First-principles data

GGA-PBEsol run on ordered CuGa0.5Al0.5Se2 in No. 82, under uniaxial strain of -1.5% in the [100] direction finished: me* = 0.07 m_0